Computed values

Crystal	Space group	Case	Method	Remark	Result	lab value
monoclinic BNT (NaBiTi₂O₆)	#12	N substituting for O (3-fold site), substitution level 1/18	r²SCAN	-	net spin moment of the cell 1 μB; largest spin moment on one atom 0.326 μB	-
güggenite (MgCu₂O₃)	-	(1 0 0) surface plane, 8.1 Å slab	PW91	-	magnetic moment 0.0 μB per atom	-
monoclinic ordered Ga₀.₁₂₅Al₀.₈₇₅N	#8	-	LDA	-	calculated widest gap near the Fermi level 4.004 eV; calculated gap between filled and empty levels 4.004 eV	-
monoclinic Al1 Ga1 In3 N8 Sc1 Y2	#8	-	LDA	-	volume 12 Å³ per atom	-
β-quicksilver	#139	(1 1 0) surface plane, 13.4 Å slab	LDA	-	work function 3.5 eV	Hg (solid, R-3m): work function 4.46 eV (polycrystal, 173 K, photoemission)
chalcopyrite silver gallium ditelluride	-	(1 1 0) surface plane, 4.5 Å slab	GGA-PBEsol	-	ionization energy 5.6 eV	-
GeSiN2O	P21	-	r2SCAN+rVV10	doubtful: it includes the strain energy of another functional's geometry	formation energy -1.3 eV per atom	-
ZrSnS4	P2/m	sheet, 1 layer	GGA-PBEsol	-	electron affinity 6.3 eV	-
zinc-blende tantalum(IV) carbide	-	-	r2SCAN+rVV10	doubtful: it includes the strain energy of another functional's geometry	formation energy -0.2 eV per atom	TaC (NaCl type, Fm-3m): formation enthalpy -34.2 kcal/mol, or -0.742 eV/atom (298 K)
monoclinic ordered Hf₀.₅Zr₀.₅Cl₄	#3	-	PBE+D3(BJ)	-	density 3.352 g/cm³; mean distance to the nearest neighbour 2.386 Å; lattice constant a 6.193 Å; lattice constant b 7.395 Å; lattice constant c 6.315 Å; β of the conventional cell 108.6 °	-
monoclinic ordered SnSe₀.₅Te₀.₅	#12	-	GGA-PBEsol	-	volume 28 Å³ per atom	-
ScGaN2	Pmmn	neutral N-on-Ga antisite, 32-atom cell	GGA-PBEsol	-	calculated widest gap near the Fermi level 0.490 eV; calculated gap between filled and empty levels 0.490 eV	-